YBiO3 (space group P-3m1) by r2SCAN => me* 0.57 m_e
Al4HgSb4Te (space group R3m) by PET-OMAD-S (machine-learned potential) => formation energy from the elements -0.13 eV/atom
NbNi2Si (space group Fm-3m) by HSE06 => calculated band-gap energy 0.00 eV
V2SnTe4 (space group C2/m) by PET-OMat-S (machine-learned potential) => formation energy from the elements -0.28 eV/atom
Tl2ScYSe4 (space group P2/m) by r2SCAN => bulk modulus B 45 GPa
Al23Cr4 (space group P6_3/mmc) by SevenNet-0 (machine-learned potential) => elastic stiffness coefficient c44 17.02 GPa, Poisson's ratio (Hill) 0.392, polycrystalline longitudinal sound velocity 6.012 km s⁻¹, polycrystalline transverse sound velocity 2.534 km s⁻¹, θD from the mean sound velocity 340.9 K
Ni2ZrGe (space group P6_3/mmc), biaxially strained by +1.6% in the (0001) plane by r2SCAN => electronic density of states near the Fermi level (within about 0.2 eV) 0.654 states/eV per atom, strain energy per atom 7.809 meV atom⁻¹, average in-plane normal stress (+ tensile, − compressive) 5.527 GPa
Cu4GeSb3 (space group Pm-3m) by HSE06 (remark: doubtful) => electronic density of states near the Fermi level (within about 0.2 eV) 0.369 states/eV per atom